Computed values

With r²SCAN+rVV10, we obtain for CePo<sub>2</sub> (P4/nmm) a volume per atom of 33.9 A^3/atom.
Calculations on Na2YCl5 (Cmcm) with r²SCAN+rVV10 shifted to the HSE06 gap yield a zero-frequency electronic refractive index of 1.60, an ε<sub>inf</sub> of 2.56, an index of refraction at 589 nm of 1.62, an optical anisotropy Δn in the long-wavelength limit of 0.038, a birefringence at 589 nm of 0.041 and a V<sub>d</sub> of 41.
Calculations on AlHfRu<sub>2</sub> (P4/mmm) with r²SCAN yield a Fermi-level density of states g(E<sub>F</sub>) in the presence of SOC of 0.48 per eV per atom and an E<sub>coh</sub> (SOC) of 6.25 eV per atom.
With r²SCAN, we obtain for Au<sub>7</sub>CuCa<sub>2</sub> (P-4m2) a plasma energy ħω_p of 4.77 eV, a v<sub>F</sub>,rms of 6.53 ×10⁵ m/s, a product of resistivity and mean free path of 16.4 ×10⁻¹⁶ Ω m², a lowest Drude plasma frequency of 4.22 eV, a largest principal plasma frequency of 5.72 eV and a resistivity × MFP along the best axis of 10.6 ×10⁻¹⁶ Ω m².